Calculations on TcF6 (P-31m) with DFT-LDA yield a V/N of 11.2 Å³ per atom. Calculations on monoclinic Sr2Ni2As2N (C2/m) with SevenNet-l3i5 (machine-learned potential) yield a Hill-averaged shear modulus G_H of 19.19 GPa, an isotropic Young's modulus in the Voigt–Reuss–Hill (VRH) scheme of 52.10 GPa, a ν_H of 0.357, a longitudinal sound speed in the polycrystalline material of 3.985 km/s, an aggregate shear-wave velocity V_S of 1.877 km/s and a Debye temperature Θ_D from the average sound velocity of 232.2 K. Calculations on triclinic C2H8ClN5O (P-1) (-4.5% axial strain along [001] at fixed cross-section) with HSE06+D3(BJ) (remark: doubtful) yield a conduction-band effective mass of 4.09 m_0. With MS1, we obtain for cubic CuSbAs (P2_13) (at 1 GPa) a V/N of 18.9 Å³ per atom. Calculations on hexagonal Ti4AlGeC2 (P-6m2) with PET-OMat-S (machine-learned potential) yield a single-crystal elastic constant C44 of 111.0 GPa, a ν_H of 0.196, a longitudinal sound speed in the polycrystalline material of 7.791 km/s, an aggregate shear-wave velocity V_S of 4.790 km/s and a Debye temperature Θ_D from the average sound velocity of 657.5 K. With DFT-LDA, we obtain for SnGe4S3Te2 (R3m) (remark: doubtful: it relaxed to a cell whose proportions differ from the given one's by over 8%) a directionally averaged hole effective mass (harmonic mean) of 0.117 m_0. Calculations on wurtz-stannite Cu2HgSiSe4 with EV93 yield a median photon energy of the optical transitions of 3.764 eV. With v2-sregTM, we obtain for orthorhombic FeCo2Rh (Pnma) a theoretical band gap of 0.00 eV. With DFT (PBEsol), we obtain for Sc2InTe (R-3m) an E_f of -0.74 eV per atom. With DFT (r2SCAN), we obtain for monoclinic Hg3Zn2Se5 (Cm) a minimum distance from Hg to its nearest neighbors of 2.660 angstrom and a maximum distance from Hg to its first-shell neighbors of 2.679 angstrom. With OFR2, we obtain for C10H14MgN4O8 (P-1) (remark: doubtful) a conduction-band effective mass of 2.62 m_0. With r2SCAN+D3(BJ), we obtain for Zr2VS4Te2 (Cm) an E_f of -1.30 eV per atom. Calculations on orthorhombic Nb3HfO8 (Pmmm) (+2% axial strain along [100] at fixed cross-section) with DFT (PBEsol) yield an average DOS within approximately ±0.4 eV of the Fermi level of 0.503 states/eV per atom, an E_strained − E_unstrained of 5.167 meV per atom and a longitudinal stress in uniaxial tension (+) or compression (−) of 7.186 GPa. Calculations on cubic perovskite SrTaO3 (Pm-3m) (+1.5% biaxial strain in the (110) plane) with AM05 yield an average DOS within approximately ±0.2 eV of the Fermi level of 0.230 states/eV per atom, an E_strained − E_unstrained of 4.881 meV per atom and a direction-averaged in-plane stress σ_ip (positive for tension) of 4.192 GPa. Calculations on trigonal Ca2PbCl6 (P-31c) with rev-vdW-DF2 yield an E_f of -2.15 eV per atom. With vdW-DF-cx, we obtain for tetragonal TaBAsO (P4/nmm) (in the unit cell of VBAsO) an average DOS within approximately ±0.2 eV of the Fermi level of 0.671 states/eV per atom. Calculations on tetragonal CrPt4PdP (P4/mmm) with DFT (r2SCAN) yield an E_f of -0.42 eV per atom. Calculations on TlCrF6 (R-3) (+0.75% biaxial strain in the (0001) plane) with r2SCAN+rVV10 yield a V/N of 13.0 Å³ per atom. Calculations on Mn4CoAl5 (P4/mmm) (+1% biaxial strain in the (001) plane) with DFT (r2SCAN) yield a strain component in the direction normal to (001) of -1.179 %. With rev-vdW-DF2, we obtain for trigonal V2Zr3S3Se7 (P3m1) a theoretical band gap of 0.00 eV. With GW (G₀W₀@r2SCAN), we obtain for rhombohedral InSc3N4 (R3m) ((0001) plane strained biaxially by +1.2%) a theoretical band gap of 2.63 eV. Calculations on K6Fe2O5 (Cm) (+1.6% uniaxial strain along [001], other dimensions held) with DFT (PBEsol) yield a highest spin moment of any atom of 3.189 Bohr magnetons, an E_strained − E_unstrained of 0.517 meV per atom and a longitudinal stress in uniaxial tension (+) or compression (−) of 0.701 GPa. With r2SCAN+D3(BJ), we obtain for trigonal PtTiNb2S8 (P3m1) (at 1.5 GPa) a volumetric change of -3.371 %. Calculations on rhombohedral TiNi3 (R-3m) with revTPSS (remark: doubtful: it includes the strain energy of another functional's geometry) yield an E_f of -0.49 eV per atom. In experiments on TiNi3 (hexagonal, P63/mmc), the formation enthalpy is -33.5 kcal/mol (298 K).